DFT results

## ZrCd (space group P4/nmm)
GGA-PBEsol results
density of states within about 0.2 eV of the Fermi level: 0.695 states/eV per atom
mean Fermi velocity: 4.042 10⁵ m/s

## Hf3ZrIn3 (space group P6_3/m)
MACE-MPA-0 (machine-learned potential) results
bulk modulus: 87 GPa

## AcSCl (space group F-43m), (110) surface plane, thickness t = 17.2 Å
r²SCAN results
electron affinity: 1.56 eV

## alpha-cristobalite BeF2 (space group P41212), Cl substituting for F, 1 in 16
GW (G₀W₀@r²SCAN) results
theoretical widest gap near the Fermi level: 10.86 eV
theoretical gap between filled and empty levels: 10.86 eV

## YWC2 (space group Pnma), (110) surface, 4.3 Å film
HSE results
theoretical band gap: 0.00 eV

## Ir3Rh5Co8 (space group P3m1)
GGA-PBEsol results
elastic constant C13: 146.7 GPa
elastic constant C33: 488.0 GPa
elastic constant C44: 114.7 GPa
largest spin moment on one atom: 1.813 μB
Poisson's ratio (Hill average): 0.277

## Cs2Au2SnS4 (space group Fddd), neutral H_i, 36-atom supercell
r²SCAN results
net spin moment of the cell: 1 μB
largest spin moment on one atom: 0.185 μB

## FrRb2Br3 (space group P-3m1), (10-10) surface plane, thickness t = 12.8 Å
HSE results
surface energy: 0.27 J/m2

## K3F2Br (space group Immm), (100) surface plane, thickness t = 12.8 Å
r²SCAN+SOC results
ionization energy: 5.21 eV

## InSn (space group P-6m2), Pb_In, 1 out of 18
HSE results
substitution energy: 0.03 eV

## Sr2AsCl (space group R-3m), (11-20) surface plane, thickness t = 6.7 Å
HSE results
mean distance to the nearest neighbour: 3.005 Å
distance between the film's outermost nuclei: 4.667 Å
shortest distance between two atoms: 2.969 Å

## CaCuIn (space group P-62m), (10-10) surface plane, thickness t = 12.7 Å
GGA-PBEsol results
density of states within about 0.2 eV of the Fermi level: 0.594 states/eV per atom

## HgPH3 (space group P2_1/m), two-dimensional crystal, 3 monolayers
HISS+SOC results
theoretical band gap: 2.16 eV

## Hf6Zr2N (space group Fm-3m), (111) surface plane, thickness t = 5.1 Å
r²SCAN results
work function: 4.31 eV

## Pd6CuZn2 (space group Fmmm)
PET-OMAD-S (machine-learned potential) results
remark: without LO-TO splitting
highest zone-center phonon frequency: 221 cm-1

## WMo3Se4Te4 (space group Cm), two-dimensional crystal, 2 monolayers
HSEsol results
theoretical band gap: 1.27 eV